Simulation summary

compound  space group  system  functional  remark  result
Al2O3  R-3c  corundum-type structure, in tension along [10-11], other stresses relaxed  DFT-r2SCAN  -  transverse strain perpendicular to the loading direction and to [1̄21̄0] at 13.9% tensile strain -4.5 %; transverse strain perpendicular to the loading direction and to [1̄21̄0] at 15% tensile strain -4.8 %; transverse strain perpendicular to the loading direction and to [1̄21̄0] at 16.2% tensile strain -5.2 %; transverse strain perpendicular to the loading direction and to [1̄21̄0] at 17.5% tensile strain -5.6 %
amorphous Ru80C20  -  melt-quenched, atoms at rest  PBEsol + Kubo-Greenwood  the same calculation in r2SCAN missed its lab check on glasses; not fully relaxed; a learned potential made the glass  ρ_res 96.8 micro-ohm cm
β-Si₃N₄(0001) surface with 6.0 NH₂ groups and 6.0 NH groups per nm²  -  etch step (*N)2(*NH)SiBr + HF(g) → (*N)2(*NH)SiF + HBr(g) (HF replacing Br), A_cell = 1.50 nm²  RPBE//r²SCAN+rVV10  r2SCAN+rVV10 missed its lab check on barriers  Ea (from the adsorbed state) 1.33 eV; energy of the transition state with respect to the infinitely separated reactants 0.87 eV; backward barrier from the surface-bound products 1.65 eV
polar orthorhombic (Pca21) HfO2 with La on 6.25% of the cation sites, Y on 6.25% of the cation sites and compensating vacancies on 3.12% of the O sites  -  stress-free, one quasi-random Hf28La2Y2O62 cell  DFT-PBEsol  not checked against measurements  unit-cell parameter a 5.234 Å; b 5.084 Å; c lattice parameter 5.125 Å
gas-phase dissociative electron attachment e⁻ + InMe(dmp) → InMe⁻ + dmp  -  dmp: 3-dimethylaminopropyl  B2GP-PLYP-D3(BJ)//ωB97X-D3(BJ)  not checked against measurements  thermochemical onset at 0 K 1.41 eV
Si-terminated fluorite CoSi2(111) roughened by 0.25 monolayer of its own atoms on random lattice sites  -  slab cut with its surface layer 0.77 Å above the adjacent (Co) layer, cell cross section 147 Å², mean of 2 samples  LAK + Boltzmann transport  the same calculation in r2SCAN missed its lab check on pure metals  diffusivity of surface scattering, 1 - p (0 if perfectly specular) 0.812; Δρ·d per surface, thick-film limit 15.47 μΩ cm nm
a-InGaZnO₄ model prepared by cooling at 270 K/ps  -  O atom (bonded to 2 Ga and 2 Zn at 1.88 to 2.43 Å), no defects, quench #4  HSE06 on r²SCAN geometries  such values missed their lab check; a learned potential made the glass  ¹⁷O C_Q 4.71 MHz
methylated a-SiO₂ (SiOCH model) with 2.8 Si-CH₃ and 1.4 OH per nm²  -  bis(ethylcyclopentadienyl)ruthenium adsorbed on a full inhibitor layer of (dimethylamino)dimethyl(octyl)silane (bound by SiMe2(nOct)(NMe2) + H* → SiC10H23* + C2H7N; 0.7 per nm²), A = 1.45 nm², P = 10 Pa  transition-state theory on ωB97M-V//r²SCAN+rVV10  not checked against measurements; one patch of a glass that a learned potential made; the slab may have a lower form; with estimated vibrations  lg θeq for molecular adsorption at 250 °C, with no reactions considered -7.4
Ca-doped polar orthorhombic HfO₂ (Pca2₁) with Ca on 3.12% of cation sites and charge-compensating vacancies on 1.56% of O sites  -  (111) film, 0% biaxial strain, Hf₃₁CaO₆₃ SQS cell, single domain, axis 1 = long axis, axis 3 ∥ P (fluorite reference)  DFT-PBEsol  not checked against measurements  stress-form piezoelectric constant (e33) -1.22 C m⁻²; stress-form piezoelectric constant (e31) -1.33 C m⁻²; stress-form piezoelectric constant (e32) -1.37 C m⁻²; stress-form piezoelectric constant (e15) -0.20 C m⁻²; stress-form piezoelectric constant (e24) 0.62 C m⁻²
an isolated pair of neutral O and Ag atoms  -  lowest electronic state found, relative to the separate atoms  scalar-relativistic Hartree-Fock  not checked against measurements  pair potential V(r) at r = 1.8 Å 0.506 eV
Mg + Kr system (two neutral atoms in free space)  -  lowest-lying state found, measured from the free-atom dissociation limit  scalar-relativistic LDA  not checked against measurements  pair potential V(r) at r = 1.1 Å 60.77 eV; pair potential V(r) at r = 1.2 Å 43.12 eV; pair potential V(r) at r = 1.3 Å 30.44 eV; pair potential V(r) at r = 1.4 Å 21.35 eV; pair potential V(r) at r = 1.5 Å 14.94 eV; pair potential V(r) at r = 1.6 Å 10.46 eV
tetragonal (P42/nmc) HfO2 with Ba on 3.12% of the cation sites and compensating vacancies on 1.56% of the O sites  -  clamped to the polar phase's (111) plane at -3% biaxial strain, in its own lowest orientation, one quasi-random Hf31BaO63 cell  r²SCAN+rVV10  the tetragonal cell is distorted, and is tetragonal only on average  average Born effective charge of Ba 2.84 e; average Born effective charge of Hf 5.20 e; average Born effective charge of O -2.60 e
amorphous HfO₂ with 6.7 OH/nm²  -  tetrakis(dimethylamido)hafnium adsorbed on a full inhibitor layer of (dimethylamino)trimethylsilane (bound by SiMe3(NMe2) + H* → SiC3H9* + C2H7N; 2.5 per nm²), less one molecule per cell,, A = 1.19 nm², P = 10 Pa  transition-state theory on optB88-vdW//r²SCAN+rVV10  not checked against measurements; one patch of a glass that a learned potential made; with estimated vibrations  lg θeq for molecular adsorption at 250 °C, with no reactions considered -3.3
bare (100) face of TiN  -  surface Ti atom (bonded to 5 N, and to N of the adsorbate; 0.1 Å below the adsorbate-free surface's top heavy atom; one of 2 alike) beside intact adsorbed N2H4, adsorbed at a surface density of 0.86 × 10¹⁴ per cm²  RPBE ΔSCF on r²SCAN+rVV10 geometries  its lab check passed, but had no case like this; the hole is probably overscreened in this small cell  Ti 2p3/2 BE shift from the substrate signal 0.10 eV
hydroxylated MgO(111), with 13.1 bridging OH per nm²  -  O atom (in CH3O3S; bonded to S, and to 3 Mg of the surface) of the adsorbed product of the step OH* + MeSO3H → O3SMe* + H2O, coverage 1.09 per nm²  r²SCAN ΔSCF on r²SCAN+rVV10 geometries  its lab check passed, but had no case like this; the product may have lower forms  O 1s core-level binding energy (CLBE, from the surface's pre-adsorption vacuum level, aligned to one measured peak) 535.51 eV; O 1s BE shift from the substrate signal 3.28 eV; O 1s BE shift from the substrate line (initial-state part only) 2.94 eV; O 1s XPS shift due to final-state effects, measured from the substrate's own peak 0.34 eV
step in which adsorbed Al(C₂H₅)₂ and adsorbed RhCl(PF₃)₂ react to give adsorbed Al(C₂H₅)₂Cl and adsorbed Rh(PF₃)₂ on Al/Rh-terminated RhAl(110)  -  -  harmonic transition-state theory on optB88-vdW//rev-vdW-DF2  the same calculation in rev-vdW-DF2 missed its lab check on barriers; only an estimate, as no saddle converged  common logarithm of the rate constant of the forward reaction in s⁻¹ per site, at 200 °C and unit coverages 11.1; common logarithm of the rate constant of the forward reaction in s⁻¹ per site, at 300 °C and unit coverages 11.4; common logarithm of the rate constant of the forward reaction in s⁻¹ per site, at 400 °C and unit coverages 11.6; log10 of the reverse reaction rate per site in s⁻¹ at unit coverages and 300 °C 3.4